Computed values

Within r2SCAN+rVV10, a surface Ru atom (bonded to 6 Al and 4 Ru, and to 2 Cl of the adsorbate; 0.2 Å above the adsorbate-free surface's top heavy atom) beside reacted SiCl4 (split into Cl2Si (on Ru) and 2 × Cl (on Al and Ru)) on clean (110) surface of RuAl (surface coverage 1.00 nm⁻²) (remark: other products may be lower) is found to have a smallest bond length d(Ru–Al) of 2.63 Å, a longest Ru–Al bond length of 2.69 Å, a minimum Ru–Ru bond length of 2.92 Å, a Ru-Ru bond length (max) of 3.10 Å, a smallest r(Ru–Cl) to the adsorbed species of 2.50 Å and a max. Ru-Cl bond length (substrate-adsorbate) of 2.51 Å.